DFT results

We ran HSE06 on r2SCAN geometries on the inclusion of four cubically stacked layers on (0001) in AlN [P63mc] (both faces together, repeated every 55 Å) (remark: not checked against measurements) and found that its computed decrease in band gap is 1.106 eV, its valence band maximum relative to that of the perfect crystal is 0.181 eV, its conduction band offset relative to the perfect crystal (positive upward) is -0.926 eV and its computed band gap of the perfect crystal is 5.596 eV. When the intrinsic stacking fault on (111) in GaP [F-43m] (under 2% tensile biaxial strain in the plane, repeated every 44 Å) is calculated with TASK on r2SCAN geometries (remark: not checked against measurements; a shift away from the gap comes only from the repetition), the computed decrease in band gap is 0.131 eV, the valence band maximum relative to that of the perfect crystal is -0.010 eV and the conduction band offset relative to the perfect crystal (positive upward) is -0.141 eV. When the shifted antiphase boundary (APB) on the (110) plane of gallium arsenide [F-43m, #216] (rigidly shifted along the boundary plane from the ideal structure, periodicity 30 Å) is calculated with TASK on r2SCAN geometries (remark: not checked against measurements; a shift away from the gap comes only from the repetition), the computed decrease in band gap is 0.149 eV, the valence band maximum relative to that of the perfect crystal is 0.172 eV and the conduction band offset relative to the perfect crystal (positive upward) is 0.022 eV. When the (111) ISF in zinc telluride [F-43m, #216] (ε⊥ = −3% (tension positive), energies as enthalpies at the resulting constant normal stress, period 48 Å) is calculated with TASK on r2SCAN geometries (remark: not checked against measurements; a shift away from the gap comes only from the repetition), the computed decrease in band gap is 0.091 eV, the valence band maximum relative to that of the perfect crystal is -0.010 eV and the conduction band offset relative to the perfect crystal (positive upward) is -0.100 eV. When the growth-type intrinsic stacking fault (I1) on (0001) in indium nitride [P6_3mc, #186] (stretched by 3% perpendicular to the plane, with the work term for that constant stress included, periodic images 50 Å apart) is calculated with TASK on r2SCAN geometries (remark: not checked against measurements), the computed decrease in band gap is 0.023 eV, the valence band maximum relative to that of the perfect crystal is 0.011 eV and the conduction band offset relative to the perfect crystal (positive upward) is -0.012 eV. We ran r²SCAN on the I2 stacking fault on (0001) in silicon carbide [P6_3mc, #186] (repeat distance 50 Å) (remark: not checked against measurements) and found that its computed decrease in band gap is 0.334 eV, its valence band maximum relative to that of the perfect crystal is 0.041 eV and its conduction band offset relative to the perfect crystal (positive upward) is -0.293 eV. When the extrinsic stacking fault (ESF) on (0001) in cadmium selenide [P6_3mc, #186] (repeat distance 53 Å) is calculated with TASK on r2SCAN geometries (remark: not checked against measurements), the computed decrease in band gap is 0.035 eV, the valence band maximum relative to that of the perfect crystal is 0.010 eV and the conduction band offset relative to the perfect crystal (positive upward) is -0.025 eV. We ran r²SCAN on the (111) ISF in zinc selenide [F-43m, #216] (ε⊥ = −3% (tension positive), energies as enthalpies at the resulting constant normal stress, period 44 Å) (remark: not checked against measurements; a shift away from the gap comes only from the repetition) and found that its computed decrease in band gap is -0.022 eV, its valence band maximum relative to that of the perfect crystal is -0.009 eV and its conduction band offset relative to the perfect crystal (positive upward) is 0.013 eV. We ran TASK on r2SCAN geometries on the (111) coherent twin boundary in zinc sulfide [F-43m, #216] (rotational twin, 3% compressive strain normal to the plane, including the work against the corresponding constant stress, periodic images 36 Å apart) (remark: not checked against measurements; a shift away from the gap comes only from the repetition) and found that its computed decrease in band gap is -0.018 eV, its valence band maximum relative to that of the perfect crystal is -0.006 eV and its conduction band offset relative to the perfect crystal (positive upward) is 0.012 eV. When the prismatic SF lying in the (11-20) plane of indium phosphide [P6_3mc, #186] (displacement vector 1/2[1-101], one fault every 29 Å) is calculated with TASK on r2SCAN geometries (remark: not checked against measurements; a shift away from the gap comes only from the repetition), the computed decrease in band gap is 0.061 eV, the valence band maximum relative to that of the perfect crystal is 0.069 eV and the conduction band offset relative to the perfect crystal (positive upward) is 0.008 eV. We ran HSE06 on r2SCAN geometries on the intrinsic stacking fault on (111) in BAs [F-43m] (under 2% compressive biaxial strain in the plane, repeated every 47 Å) (remark: not checked against measurements; a shift away from the gap comes only from the repetition) and found that its computed decrease in band gap is 0.002 eV, its valence band maximum relative to that of the perfect crystal is 0.045 eV and its conduction band offset relative to the perfect crystal (positive upward) is 0.043 eV. We ran TASK on r2SCAN geometries on the three-layer (111) twin lamella in gallium nitride [F-43m, #216] (for the pair of interfaces, repeat distance 55 Å) (remark: not checked against measurements; a shift away from the gap comes only from the repetition) and found that its computed decrease in band gap is 0.027 eV, its valence band maximum relative to that of the perfect crystal is 0.037 eV and its conduction band offset relative to the perfect crystal (positive upward) is 0.010 eV. We ran TASK on r2SCAN geometries on the inversion domain boundary of the type IDB* on (10-10) in BN [P63mc] (repeated every 31 Å) (remark: not checked against measurements) and found that its computed decrease in band gap is 0.003 eV, its valence band maximum relative to that of the perfect crystal is 0.000 eV and its conduction band offset relative to the perfect crystal (positive upward) is -0.003 eV. When the (111) coherent twin boundary in carbon [Fd-3m, #227] (biaxially compressed by 2% in the plane, recurring with a period of 35 Å) is calculated with r²SCAN (remark: not checked against measurements; a shift away from the gap comes only from the repetition), the computed decrease in band gap is -0.039 eV, the valence band maximum relative to that of the perfect crystal is 0.019 eV and the conduction band offset relative to the perfect crystal (positive upward) is 0.058 eV. When the extrinsic stacking fault (ESF) on (111) in cadmium sulfide [F-43m, #216] (repeat distance 54 Å) is calculated with HSE06 on r2SCAN geometries (remark: a shift away from the gap comes only from the repetition), the computed decrease in band gap is -0.001 eV, the valence band maximum relative to that of the perfect crystal is 0.007 eV and the conduction band offset relative to the perfect crystal (positive upward) is 0.008 eV. When the I1 stacking fault on (0001) in InAs [P63mc] (repeated every 53 Å) is calculated with TASK on r2SCAN geometries (remark: not checked against measurements; a shift away from the gap comes only from the repetition), the computed decrease in band gap is 0.004 eV, the valence band maximum relative to that of the perfect crystal is -0.002 eV and the conduction band offset relative to the perfect crystal (positive upward) is -0.006 eV. We ran r²SCAN on the three-layer (111) twin lamella in germanium [Fd-3m, #227] (for the pair of interfaces, repeat distance 59 Å) (remark: not checked against measurements; a shift away from the gap comes only from the repetition) and found that its computed decrease in band gap is 0.018 eV, its valence band maximum relative to that of the perfect crystal is 0.032 eV and its conduction band offset relative to the perfect crystal (positive upward) is 0.013 eV. When the (10-10) IDB* in zinc oxide [P6_3mc, #186] (ε∥ = +2% (biaxial, in-plane, tension positive), repeat distance 30 Å) is calculated with TASK on r2SCAN geometries (remark: not checked against measurements; a shift away from the gap comes only from the repetition), the computed decrease in band gap is -0.011 eV, the valence band maximum relative to that of the perfect crystal is 0.008 eV and the conduction band offset relative to the perfect crystal (positive upward) is 0.018 eV. When the (111) ISF in aluminum arsenide [F-43m, #216] (ε∥ = +2% (biaxial, in-plane, tension positive), repeat distance 46 Å) is calculated with TASK on r2SCAN geometries (remark: not checked against measurements; a shift away from the gap comes only from the repetition), the computed decrease in band gap is -0.031 eV, the valence band maximum relative to that of the perfect crystal is -0.001 eV and the conduction band offset relative to the perfect crystal (positive upward) is 0.030 eV. We ran TASK on r2SCAN geometries on the (0001) I3 (T2) stacking fault in silicon [P6_3/mmc, #194] (repeat distance 51 Å) (remark: not checked against measurements; a shift away from the gap comes only from the repetition) and found that its computed decrease in band gap is -0.024 eV, its valence band maximum relative to that of the perfect crystal is -0.022 eV and its conduction band offset relative to the perfect crystal (positive upward) is 0.001 eV. We ran TASK on r2SCAN geometries on the three-layer (111) twin lamella in beryllium selenide [F-43m, #216] (for the pair of interfaces, repeat distance 54 Å) (remark: not checked against measurements; a shift away from the gap comes only from the repetition) and found that its computed decrease in band gap is -0.030 eV, its valence band maximum relative to that of the perfect crystal is 0.012 eV and its conduction band offset relative to the perfect crystal (positive upward) is 0.043 eV. When the hexagonal stacking band of 4 layers on (111) in cadmium telluride [F-43m, #216] (for the pair of interfaces, repeat distance 61 Å) is calculated with TASK on r2SCAN geometries (remark: not checked against measurements; a shift away from the gap comes only from the repetition), the computed decrease in band gap is -0.005 eV, the valence band maximum relative to that of the perfect crystal is 0.007 eV and the conduction band offset relative to the perfect crystal (positive upward) is 0.013 eV.